r2SCAN+rVV10 run on α-cristobalite SiO₂(101) surface with 4.9 single silanol groups per nm², band of the Si-O stretch of OH bonded to Si (mixed with the bend of OH bonded to Si; motion of the slab's own bonds; the lower in wavenumber of 2 such; 2 modes per cell) at the reacting site after the step Hf-O-H* + HfCl4 → Hf-O-HfCl3* + HCl (earlier: HfCl4 binds at O-H and loses Cl as HCl, then H2O replaces the grafted group's Cl with OH, releasing HCl (three times)), cell area 1.6 nm² (remark: such values missed their lab check in r2SCAN+rVV10; the product may have lower forms) finished: min. harmonic freq. in the band = 900 cm^-1, harmonic frequency ω of the band's highest-frequency mode = 909 cm^-1, harmonic vibrational frequency for an electric field normal to the surface = 900 cm^-1, IR frequency in the harmonic approximation, with the E-field along the surface = 906 cm^-1